Computed values

At the DFT (r2SCAN) level, Zr4TaC5 (I4/m) shows a theoretical density of 7.982 g/cm³, a ⟨d_NN⟩ of 2.295 Å, an a-axis length of 7.359 Å, a unit-cell edge length c of 4.655 Å and an avg. NN distance at the Zr site (6 neighbors) of 2.338 Å. According to DFT (r2SCAN), RbCuCrTe2 (I-4m2) has a theoretical density of 5.283 g/cm³, a ⟨d_NN⟩ of 2.913 Å, an a-axis length of 4.338 Å, a unit-cell edge length c of 15.24 Å and an avg. NN distance at the Cr site (8 neighbors) of 2.882 Å. According to DFT (r2SCAN), BiTe (P63/mmc) has a theoretical density of 8.432 g/cm³, a ⟨d_NN⟩ of 3.236 Å, an a-axis length of 4.235 Å, a unit-cell edge length c of 17.07 Å and an avg. NN distance at the Bi site (6 neighbors) of 3.245 Å. In experiments on BiTe (tsumoite, P-3m1), the density is 8.16 g/cm³ (natural mineral, directly measured). At the r2SCAN+rVV10 level, CuTaF6 (C2/m) shows a theoretical density of 5.317 g/cm³, a ⟨d_NN⟩ of 1.943 Å, an a-axis length of 8.704 Å, a unit-cell parameter b of 5.826 Å, a unit-cell edge length c of 5.116 Å and a ∠(a, c) of the conventional cell of 120.3 °. According to DFT (PBEsol), CuNi4In (P-6m2) has a theoretical density of 9.391 g/cm³, a ⟨d_NN⟩ of 2.375 Å, an a-axis length of 4.136 Å, a unit-cell edge length c of 4.931 Å and an avg. NN distance at the Cu site (11 neighbors) of 2.551 Å. At the DFT (r2SCAN) level, Y2PtZn (P4/mmm) shows a theoretical density of 8.315 g/cm³, a ⟨d_NN⟩ of 3.031 Å, an a-axis length of 3.538 Å, a unit-cell edge length c of 6.993 Å and an avg. NN distance at the Pt site (8 neighbors) of 3.009 Å. At the DFT (r2SCAN) level, HfMnRhGe (F-43m) shows a theoretical density of 11.78 g/cm³, a ⟨d_NN⟩ of 2.655 Å, an a-axis length of 6.132 Å and an avg. NN distance at the Hf site (8 neighbors) of 2.655 Å. At the DFT (r2SCAN) level, LiSb3O8 (C2/m) shows a theoretical density of 5.283 g/cm³, a ⟨d_NN⟩ of 1.897 Å, an a-axis length of 8.682 Å, a unit-cell parameter b of 5.620 Å, a unit-cell edge length c of 6.451 Å and a ∠(a, c) of the conventional cell of 92.60 °. According to hybrid DFT (HSE06), ZnIn2SnP4 (Amm2) has a theoretical density of 4.609 g/cm³ and a ⟨d_NN⟩ of 2.459 Å. At the DFT (r2SCAN) level, LaCu2AsP (Cmmm) shows a theoretical density of 6.908 g/cm³, a ⟨d_NN⟩ of 2.533 Å, an a-axis length of 5.595 Å, a unit-cell parameter b of 11.33 Å and a unit-cell edge length c of 5.640 Å. At the DFT (PBEsol) level, NbCo4Al3 (I4/mmm) shows a theoretical density of 7.056 g/cm³, a ⟨d_NN⟩ of 2.483 Å, an a-axis length of 4.085 Å, a unit-cell edge length c of 11.55 Å and an avg. NN distance at the Nb site (8 neighbors) of 2.516 Å. According to DFT (r2SCAN), NbMn4Mo5 (P4/mmm) (remark: doubtful) has a theoretical density of 8.916 g/cm³, a ⟨d_NN⟩ of 2.669 Å, an a-axis length of 3.129 Å, a unit-cell edge length c of 15.07 Å and an avg. NN distance at the Nb site (8 neighbors) of 2.731 Å.